Simulation summary

We ran PBEsol ΔSCF on r2SCAN+rVV10 geometries on a Cl atom (bonded to Al of the surface; Cl-surface Al 2.13 Å) of the adsorbed product of the step HfCl3* → HfCl2* + Cl* (earlier: HfCl4 dissociates at its bond to Cl) on clean α-Al₂O₃(0001) surface (coverage 0.73 per nm²) (remark: its lab check passed, but had no case like this; the product may have lower forms) and found that its core-level Cl 2p3/2 binding energy (from the vacuum level of the adsorbate-free surface, calibrated to one measured line) is 203.18 eV.
We ran HSE06 ΔSCF on r2SCAN+rVV10 geometries on a Cl atom (bonded to Hf of the surface; accepting an H bond from O) of reacted HCl (split into Cl (on Hf) and H (on O)) on bare monoclinic HfO2(001) (coverage 0.95 per nm²) (remark: its lab check passed, but had no case like this; the surface is metastable, as it has a lower form; other products may be lower) and found that its core-level Cl 2p3/2 binding energy (from the vacuum level of the adsorbate-free surface, calibrated to one measured line) is 204.45 eV.
We ran HSE06 ΔSCF on r2SCAN+rVV10 geometries on a Cl atom (in Cl3HfOZn; bonded to Hf; one of 3 alike) of the adsorbed product of the step Zn-O-H* + HfCl4 → Zn-O-HfCl3* + HCl (earlier: ZnMe2 binds at O-H and loses Me as CH4, then H2O replaces the grafted group's Me with OH, releasing CH4) on hydroxylated α-cristobalite SiO₂(101) (single silanols, 4.9 OH/nm²) (coverage 0.61 per nm²) (remark: its lab check passed, but had no case like this; the product may have lower forms) and found that its core-level Cl 2p3/2 binding energy (from the vacuum level of the adsorbate-free surface, calibrated to one measured line) is 205.09 eV.